Computed values

Crystal, Symmetry, System, Theory, Remark, Conduction-band effective mass [m_e], experimental value
K3GaF6 (potassium hexafluorogallate), "Fm-3m, #225", -, DFT (PBEsol), -, 0.56, -
KLi6BiO6, "R-3m, #166", "+1.5% [1-100] uniaxial strain, lateral dimensions fixed", PBE+D4, -, 0.49, -
InGaO3, "Cm, #8", uniaxial [010] strain of -1%, DFT (PBE), -, 0.18, -
Mg2CdO3, "P-3m1, #164", -, DFT (PBEsol), -, 0.27, -
MnO2 (manganese dioxide), "P4_2nm, #102", ε_biax = -1% in the (001) plane, DFT (PBE), -, 1.29, -
ordered CsGeCl1.5Br1.5, "Cm, #8", external pressure of 1 GPa, r2SCAN+D3(BJ), -, 0.13, -
ZrSi2N4, P21/m, -, GFN1-xTB (tight binding), doubtful, 5.22, -
K3BaSe2Cl, P4/mmm, -, DFT (PBEsol), -, 0.35, -
BeY2As2Te, P-6m2, on the lattice of BeLa2As2Te, r2SCAN meta-GGA, -, 0.69, -
TiSiO4 (titanium orthosilicate), "C2/m, #12", -, r2SCAN meta-GGA, doubtful, 4.63, -
Pb3HfTi2O9, "Pmm2, #25", -, LDA+U, -, 0.31, -
Ag2S (silver sulfide), "Pn-3m, #224", -, r2SCAN meta-GGA, -, 0.36, Ag2S (P21/c): electron mass 0.2 m_e (300 K)
Mg2SiO4, Fd-3m, -, rev-vdW-DF2, -, 0.39, -
ordered Hf0.5Zr0.5GeO4, "I-4, #82", -, LAK, -, 1.02, -
MgSnO3, Pnma, -, GLLB-SC, -, 0.36, -
BaPbZr2O6, "Cm, #8", -, mBJ, -, 0.78, -
ordered In0.5Ga0.375Al0.125N, "Pm, #6", ε_biax = -1% in the (001) plane, DFT (PBE), -, 0.08, -
Hf2IrAgSn2, "R3m, #160", uniaxial [1-100] strain of -0.8%, SCAN, doubtful, 0.45, -
CoMgCr4O8, "F-43m, #216", -, r2SCAN meta-GGA, not the ground state, 2.04, -
MgCd2Zn2Te5, Imm2, -2% biaxial strain in the (001) plane, DFT-LDA, -, 0.09, -
NaLi2F3, "I4/mmm, #139", uniaxial [001] strain of +2%, DFT (PBE), -, 0.72, -
MgSnO2, "P4mm, #99", -, rVV10, -, 0.53, -
ordered Ge0.75Si0.25O2, "C2/m, #12", uniaxial [001] strain of +1%, LAK, -, 0.31, -
Hf3ZrO8, P-4m2, +0.5% uniaxial strain along [100], DFT (PBE), doubtful: the differences between the cells may be largely numerical noise or rounding, 1.04, -
ordered Ga0.5Al0.5Sb0.75As0.25, "Pm, #6", -, DFT (PBE), doubtful: the gap is so narrow that the bands may be inverted, 0.03, -
6H-ZnS, P63mc, -1.5% biaxial strain in the (0001) plane, PBE+D3(BJ)+U, -, 0.19, unstrained ZnS (hexagonal (C6v)): electron mass 0.28 m_e (single crystal)
ordered Ba0.5Sr0.5HfO3, "P4/mmm, #123", -, RPBE, -, 0.49, -
monoclinic hafnium oxide, "P2_1/c, #14", ε_biax = +3% in the (001) plane, DFT (PBEsol), -, 1.39, -
Tl3GeF7, "P4/mbm, #127", ε_biax = -0.8% in the (001) plane, r2SCAN meta-GGA, -, 0.51, -
NaAsSeTe, "R3m, #160", -, DFT (PBEsol), -, 0.12, -
InGaSe2, -, "sheet, on the lattice of InGaS2", GLLB-SC, -, 0.47, -
K3InCl6, "Fm-3m, #225", -, r2SCAN meta-GGA, -, 0.52, -